Computed values

CH3CH2O on ruthenium(0001) with a chd precoverage of 1.9 per nm² (1.59 nm² cell, chd: 1,3-cyclohexadiene) was studied in optB88-vdW//rev-vdW-DF2 (remark: the same calculation in rev-vdW-DF2 missed its lab check on clean surfaces; the clean surface's cell may differ in width), where its ΔE_ads relative to the clean surface (positive = weaker adsorption) equals 0.13 eV. MoOF4 adsorbed on Mo(110) precovered with 10.7 O per nm² (1.12 nm² cell) was studied in r2SCAN+rVV10//rev-vdW-DF2 (remark: the same calculation in rev-vdW-DF2 missed its lab check on clean surfaces; the layer rearranges into a higher form than its reference, and a lower one may exist; an adsorbed state may be short-lived; it may split as it lands; the layer has a lower arrangement that the search missed), where its ΔE_ads relative to the clean surface (positive = weaker adsorption) equals 2.06 eV. Rh(cod)Cp adsorbed on Rh(111) precovered with 7.6 O per nm² (1.57 nm² cell, cod: 1,5-cyclooctadiene) was studied in rev-vdW-DF2 (remark: this method missed its lab check on clean surfaces; the layer has a lower arrangement that the search missed; the search may have missed a lower arrangement of the layer), where its ΔE_ads relative to the clean surface (positive = weaker adsorption) equals 0.16 eV. CH3CH2O on Cp-precovered Ir(111) (1.9 Cp/nm²) (1.61 nm² cell) was studied in rev-vdW-DF2 (remark: this method missed its lab check on clean surfaces; the layer has a lower arrangement that the search missed; the clean surface's cell may differ in width), where its ΔE_ads relative to the clean surface (positive = weaker adsorption) equals 0.06 eV. Within rev-vdW-DF2, Co(CH2CHCH2)(CO)3 adsorbed on Si-terminated CoSi2(111) precovered with 16.1 Si per nm² (1.49 nm² cell) (remark: this method missed its lab check on clean surfaces; it binds differently on the clean surface) is found to have a ΔE_ads relative to the clean surface (positive = weaker adsorption) of -0.41 eV. Within r2SCAN+rVV10//rev-vdW-DF2, a SiH2I surface species on the mixed Co–Si termination of CoSi(100) with cyclopentadienyl (Cp) preadsorbed at an areal density of 1.9 nm⁻² (1.56 nm² cell) (remark: the same calculation in rev-vdW-DF2 missed its lab check on clean surfaces; the slab's lower magnetic state isn't used; the clean surface's cell may differ in width) is found to have a ΔE_ads relative to the clean surface (positive = weaker adsorption) of 0.13 eV. Within RPBE//rev-vdW-DF2, SiH4 adsorbed on the Ni/Si-terminated (111) surface of NiSi precovered with 1.9 Me-amd per nm² (1.54 nm² cell, Me-amd: N,N'-dimethylacetamidinate) (remark: the same calculation in rev-vdW-DF2 missed its lab check on clean surfaces; an adsorbed state may be short-lived; the search may have missed a lower arrangement of the layer; the clean surface's cell may differ in width) is found to have a ΔE_ads relative to the clean surface (positive = weaker adsorption) of -0.13 eV. Within rev-vdW-DF2, Al(CH3)3 on Al3Ti(110) with Al termination and an Br precoverage of 8.6 per nm² (1.4 nm² cell) (remark: this method missed its lab check on clean surfaces; the surface itself rearranges; the layer rearranges into a lower form than its reference; an adsorbed state may be short-lived; it may split as it lands; the layer has a lower arrangement that the search missed; may include a further rebuilding of the surface; it binds differently on the clean surface) is found to have a ΔE_ads relative to the clean surface (positive = weaker adsorption) of 0.47 eV.